Simulation summary

tetragonal La3ScZn4 [P4/mmm] by HSE03 => N(E) within ~0.2 eV of E_F 0.949 states/eV per atom
tetragonal Sn4BiTe5 [I4/m], (110) surface, 21.1 Å thick film by hybrid DFT (HSE06) (remark: doubtful) => N(E) within ~0.2 eV of E_F 0.368 states/eV per atom
CaNi2Ga2 [P4/nmm], (100) surface, 6.2 Å film by mBEEF => N(E) within ~0.2 eV of E_F 0.477 states/eV per atom
Nb2CN [P63/mmc], (11-20) surface, 6.2 Å film by r2SCAN+SOC => N(E) within ~0.2 eV of E_F 0.374 states/eV per atom
tetragonal CaRh2Ge2 [I4/mmm] by r2SCAN+rVV10 => N(E) within ~0.2 eV of E_F 0.289 states/eV per atom
tetragonal NbSiSb [P4/nmm], (100) surface, 3.6 Å thick film by DFT-PBEsol => N(E) within ~0.2 eV of E_F 1.221 states/eV per atom
MgPd3Cu2, (10-10) film, about 7 Å thick ({211} on the underlying cubic axes), with Ag for the outermost Cu by DFT (r2SCAN) => N(E) within ~0.2 eV of E_F 0.272 states/eV per atom
tetragonal RhCo2 [P4/nmm] by DFT (LDA) => N(E) within ~0.2 eV of E_F 1.381 states/eV per atom, spin polarisation in the vicinity of the Fermi level -21.29 %, maximum atom-resolved spin moment 1.576 μ_B
NiAs-type IrSb by optB86b-vdW => N(E) within ~0.2 eV of E_F 0.485 states/eV per atom, avg. Fermi velocity v_F 7.371 10⁵ m/s
monoclinic NbMoS4 [Cm], 2D form, 1 monolayer by rev-vdW-DF2 => N(E) within ~0.2 eV of E_F 0.560 states/eV per atom
Hf4AlP [I422], (100) surface, 6.5 Å film by DFT (r2SCAN) => N(E) within ~0.2 eV of E_F 0.636 states/eV per atom
Pt [I4/mmm] by OFR2 => N(E) within ~0.2 eV of E_F 1.136 states/eV per atom, avg. Fermi velocity v_F 6.499 10⁵ m/s
tetragonal SrZrPd2 [P4/mmm], (110) surface, 4.8 Å thick film by mBEEF (remark: doubtful) => N(E) within ~0.2 eV of E_F 0.707 states/eV per atom
orthorhombic Mg2InBi [Pmmn] by DFT-PBEsol (remark: doubtful) => N(E) within ~0.2 eV of E_F 0.420 states/eV per atom
monoclinic Y2Mo2Ge2C [C2/m] by hybrid DFT (HSE06) => N(E) within ~0.2 eV of E_F 0.182 states/eV per atom
tetragonal Mg3RhCu2 [P4/mmm], (110) surface, 8.9 Å thick film by r2SCAN+SOC (remark: doubtful) => N(E) within ~0.2 eV of E_F 0.606 states/eV per atom
IrPtGe4, (110)-oriented film, thickness ~8 Å, Pd replacing the outermost Ir atoms by DFT (r2SCAN) => N(E) within ~0.2 eV of E_F 0.370 states/eV per atom
V3Te2 [I4/mmm], sheet, 1 layer by rVV10 => N(E) within ~0.2 eV of E_F 0.764 states/eV per atom
monoclinic Y6BiSe5 [C2/m], (010) surface, 12.3 Å thick film by r2SCAN+SOC => N(E) within ~0.2 eV of E_F 0.430 states/eV per atom
hexagonal Ta2BP [P6_3/mmc], (11-20) surface, 6.6 Å thick film by hybrid DFT (HSE06) => N(E) within ~0.2 eV of E_F 0.371 states/eV per atom
tetragonal CaAg2Ge2 [I4/mmm], (100) surface, 8.6 Å thick film by DFT (LDA) (remark: doubtful) => N(E) within ~0.2 eV of E_F 0.448 states/eV per atom
hexagonal GdPdTl [P-62m] by HISS => N(E) within ~0.2 eV of E_F 0.439 states/eV per atom, spin polarisation in the vicinity of the Fermi level -8.85 %, maximum atom-resolved spin moment 7.191 μ_B
monoclinic Ag2SbF8 [C2/m], (010) surface, 7.7 Å thick film by DFT-PBEsol => N(E) within ~0.2 eV of E_F 0.346 states/eV per atom
orthorhombic Nb5Co [Cmmm] by DFT-PBEsol => N(E) within ~0.2 eV of E_F 0.897 states/eV per atom
rhombohedral Si4C3Sn [R3m], (11-20) surface, 8.3 Å thick film by DFT-PBEsol => N(E) within ~0.2 eV of E_F 0.208 states/eV per atom
tetragonal Ta5Rh4Pd [P4/mmm], (101) surface, 8.4 Å thick film by hybrid DFT (HSE06) => N(E) within ~0.2 eV of E_F 0.559 states/eV per atom
hexagonal MoRu2 [P6_3/mmc], (0001) surface, 19.6 Å thick film by WC => N(E) within ~0.2 eV of E_F 1.033 states/eV per atom
rhombohedral Y4PtZn2Al [R-3m], (11-20) surface, 9.9 Å thick film by DFT (r2SCAN) => N(E) within ~0.2 eV of E_F 0.698 states/eV per atom
orthorhombic Y2Al [Pnma], (010) surface, 5.1 Å thick film by DFT (r2SCAN) => N(E) within ~0.2 eV of E_F 1.730 states/eV per atom
tetragonal Cu8Ge [I4/mmm], (110) surface, 10.7 Å thick film by DFT-PBEsol => N(E) within ~0.2 eV of E_F 0.329 states/eV per atom
cubic IrCo2Ga [F-43m], (110) surface, 4.1 Å thick film by DFT (r2SCAN) => N(E) within ~0.2 eV of E_F 0.592 states/eV per atom, maximum atom-resolved spin moment 2.165 μ_B
orthorhombic LaZnAl [Imm2], (100) surface, 4.6 Å thick film by r2SCAN+D4 => N(E) within ~0.2 eV of E_F 1.020 states/eV per atom